At the DFT-r2SCAN level, orthorhombic barium titanium niobium oxide Ba3TiNb2O10 (Cmcm, orthorhombic) shows a formation energy of -3.24 eV/atom. At the DFT-r2SCAN level, zircon (ZrSiO4) shows a theoretical least direct gap of 5.48 eV. According to DFT-r2SCAN, tetragonal barium gallium boride BaGa4B5 (P4/mmm, tetragonal) has a theoretical band gap of 0.00 eV. At the the learned potential PET-OMATPES, at its own relaxed structure and not DFT's level, cubic magnesium chromium rhodium germanide Mg4CrRh6Ge6 (Im-3m, cubic) shows a volume in a learned potential, at its own relaxed structure of 15.72 Å³ per atom, a formation energy in a learned potential, at its own relaxed structures of -0.518 eV per atom and an energy above rivals in a learned potential, at its own relaxed structures of 56 meV per atom.